DFT results

rhombohedral Ti6GaC (11-20) surface (R-3), 7.7 Å slab / r²SCAN / average nearest-neighbor distance: 2.140 Å / slab thickness between the outermost nuclei: 6.761 Å / smallest interatomic separation: 1.990 Å
orthorhombic TaW2Mo (010) surface (Imm2), 9.0 Å slab / r²SCAN / average nearest-neighbor distance: 2.704 Å / slab thickness between the outermost nuclei: 6.793 Å / smallest interatomic separation: 2.676 Å
PaCl4 (protactinium(IV) chloride), slab cut parallel to the (001) plane, about 8 Å thick, with bromine in place of the outermost chlorine / GGA-PBEsol / average nearest-neighbor distance: 2.644 Å / vertical height h between the lowest and highest atoms: 6.777 Å / first-neighbor distance from a substitutional site to the film's host atoms: 2.795 Å
hexagonal KCoCl3 (10-10) surface (P63/mmc), 17.7 Å slab / HSE / average nearest-neighbor distance: 2.627 Å / slab thickness between the outermost nuclei: 15.96 Å / smallest interatomic separation: 2.425 Å
orthorhombic CrMoAs2 (010) surface (Pmc21), 18.7 Å slab / r²SCAN / average nearest-neighbor distance: 2.441 Å / slab thickness between the outermost nuclei: 17.45 Å / smallest interatomic separation: 2.394 Å
ZrICl (C2/m), sheet, 2 layers / HSE06+D3 / average nearest-neighbor distance: 2.741 Å / vertical height h between the lowest and highest atoms: 11.73 Å / mean interlayer d-spacing: 7.306 Å
CaAuZn2, slab cut parallel to the (010) plane, slab thickness of about 10 Å, indexed in the ordered cell, Ca atoms nearest the surface replaced with Li / GGA-PBEsol / average nearest-neighbor distance: 2.633 Å / vertical height h between the lowest and highest atoms: 7.568 Å / first-neighbor distance from a substitutional site to the film's host atoms: 2.775 Å
SrScCuSSe2 (Cmcm), (110) surface, 7.5 Å film / r²SCAN / average nearest-neighbor distance: 2.450 Å / slab thickness between the outermost nuclei: 6.739 Å / smallest interatomic separation: 2.218 Å
trigonal Mg3RhCu2 (10-10) surface (P-3m1), 7.6 Å slab / r²SCAN / average nearest-neighbor distance: 2.573 Å / slab thickness between the outermost nuclei: 6.371 Å / smallest interatomic separation: 2.530 Å
cubic MgCuP (110) surface (F-43m), 6.1 Å slab / HSE / average nearest-neighbor distance: 2.466 Å / slab thickness between the outermost nuclei: 4.326 Å / smallest interatomic separation: 2.407 Å
BeCdZnTe3 (P3m1), (11-20) surface, 8.5 Å film / HSE / average nearest-neighbor distance: 2.547 Å / slab thickness between the outermost nuclei: 7.530 Å / smallest interatomic separation: 2.375 Å
monoclinic IrPdSi2 (010) surface (P21/m), 5.3 Å slab / GGA-PBEsol / average nearest-neighbor distance: 2.346 Å / slab thickness between the outermost nuclei: 3.311 Å / smallest interatomic separation: 2.302 Å
hexagonal Hf5MoN6 (10-10) surface (P-62m), 9.2 Å slab / r²SCAN / average nearest-neighbor distance: 2.154 Å / slab thickness between the outermost nuclei: 7.612 Å / smallest interatomic separation: 2.047 Å
monoclinic FeIr2Ni8 (110) surface (C2/m), 3.4 Å slab / GGA-PBEsol / average nearest-neighbor distance: 2.379 Å / slab thickness between the outermost nuclei: 2.754 Å / smallest interatomic separation: 2.342 Å
Pd3Sb2 (Ibam), (010) surface, 10.9 Å film / r²SCAN / average nearest-neighbor distance: 2.641 Å / slab thickness between the outermost nuclei: 8.740 Å / smallest interatomic separation: 2.613 Å
tetragonal SrMg2AuGa (100) surface (I4mm), 6.6 Å slab / r²SCAN / average nearest-neighbor distance: 2.766 Å / slab thickness between the outermost nuclei: 4.485 Å / smallest interatomic separation: 2.540 Å
tetragonal ScTa4Fe5 (110) surface (P4/mmm), 6.4 Å slab / GGA-PBEsol / average nearest-neighbor distance: 2.511 Å / slab thickness between the outermost nuclei: 4.723 Å / smallest interatomic separation: 2.396 Å
BaAuSn, (11-20) film, about 12 Å thick, with Pb for the outermost Sn / GGA-PBEsol / average nearest-neighbor distance: 2.981 Å / vertical height h between the lowest and highest atoms: 10.44 Å / first-neighbor distance from a substitutional site to the film's host atoms: 2.800 Å
rhombohedral KGdTe2 (10-10) surface (R-3m), 7.7 Å slab / GGA-PBEsol / average nearest-neighbor distance: 3.053 Å / slab thickness between the outermost nuclei: 8.873 Å / smallest interatomic separation: 2.797 Å
trigonal Ti2Rh3Cu (10-10) surface (P-3m1), 7.4 Å slab / r²SCAN / average nearest-neighbor distance: 2.513 Å / slab thickness between the outermost nuclei: 6.025 Å / smallest interatomic separation: 2.453 Å
orthorhombic YPt4Ge (001) surface (Pmma), 20.5 Å slab / r²SCAN / average nearest-neighbor distance: 2.595 Å / slab thickness between the outermost nuclei: 18.59 Å / smallest interatomic separation: 2.440 Å
YZrN2 (P4/mmm), (110) surface, 4.7 Å film / r²SCAN / average nearest-neighbor distance: 2.238 Å / slab thickness between the outermost nuclei: 2.549 Å / smallest interatomic separation: 2.113 Å
orthorhombic ordered CdS0.5Se0.5 (010) surface (Pmmn), 11.0 Å slab / r²SCAN / average nearest-neighbor distance: 2.714 Å / slab thickness between the outermost nuclei: 8.646 Å / smallest interatomic separation: 2.641 Å
tetragonal BaZnAl3 (100) surface (I-4m2), 11.2 Å slab / r²SCAN / average nearest-neighbor distance: 2.818 Å / slab thickness between the outermost nuclei: 9.441 Å / smallest interatomic separation: 2.592 Å
NbMo, slab cut parallel to the (110) plane, about 9 Å thick, with titanium in place of the outermost niobium / GGA-PBEsol / average nearest-neighbor distance: 2.634 Å / vertical height h between the lowest and highest atoms: 6.667 Å / first-neighbor distance from a substitutional site to the film's host atoms: 2.705 Å
orthorhombic Au2Zn2Al (110) surface (Cmc21), 12.5 Å slab / GGA-PBEsol / average nearest-neighbor distance: 2.572 Å / slab thickness between the outermost nuclei: 10.71 Å / smallest interatomic separation: 2.500 Å
NiAgAl2 (P4/mmm), (110) surface, 10.2 Å film / r²SCAN / average nearest-neighbor distance: 2.523 Å / slab thickness between the outermost nuclei: 8.325 Å / smallest interatomic separation: 2.362 Å
tetragonal HfVGe (100) surface (P4/nmm), 14.6 Å slab / r²SCAN / average nearest-neighbor distance: 2.609 Å / slab thickness between the outermost nuclei: 13.14 Å / smallest interatomic separation: 2.513 Å
orthorhombic La3IrAu (100) surface (Cmcm), 8.3 Å slab / r²SCAN / average nearest-neighbor distance: 2.822 Å / slab thickness between the outermost nuclei: 6.212 Å / smallest interatomic separation: 2.720 Å
Cs3AuO (P63/mmc), (10-10) surface, 13.4 Å film / r²SCAN / average nearest-neighbor distance: 3.000 Å / slab thickness between the outermost nuclei: 11.21 Å / smallest interatomic separation: 2.780 Å
tetragonal TiTaSb (100) surface (I4/mmm), 8.0 Å slab / r²SCAN / average nearest-neighbor distance: 2.779 Å / slab thickness between the outermost nuclei: 6.647 Å / smallest interatomic separation: 2.710 Å
monoclinic CaSe2O5 (calcium pyroselenite) (C2/c), (001) slab, 13.4 Å slab / HSE / average nearest-neighbor distance: 1.753 Å / slab thickness between the outermost nuclei: 12.67 Å / smallest interatomic separation: 1.640 Å